First-principles data

| formula | case | theory | remark | conduction band minimum below the vacuum level [eV] |
|---|---|---|---|---|
| GeSb₂SeTe₃ | ultrathin sheet, in-plane εxx = εyy = +0.5% | GGA-PBE | doubtful | 4.26 |
| Hf2Sn2S3Se5 | sheet | HSE | doubtful | 4.93 |